First-principles data

Within PET-OMat-S (machine-learned potential), A15 Ta₃Sb is found to have a formation energy from the elements of -0.1 eV atom⁻¹.
Within RPBE, KNaH₂O₂ (#6) (remark: doubtful) is found to have a hole effective mass m_h* harmonically averaged over directions of 2.323 m0.